DFT results

film of tetragonal AlGaAs$_2$(112) [zincblende (110)] on tetragonal CuGaSe$_2$(110), fit 2 by r2SCAN+rVV10 with HSE06 band edges => VBM of AlGaAs$_2$ relative to CuGaSe$_2$ 0.134 eV, CBM of AlGaAs$_2$ relative to CuGaSe$_2$ 0.521 eV
film of orthorhombic CaTiO$_3$(010) on cubic ZnS(100), fit 2 by r2SCAN+rVV10 with HSE06 band edges => VBM of CaTiO$_3$ relative to ZnS -1.33 eV, CBM of CaTiO$_3$ relative to ZnS -0.810 eV